Simulation summary

formula	symmetry	theory	computed bandgap [eV]
triclinic TlLa11Nb4O28	No. 1	HSE06	3.65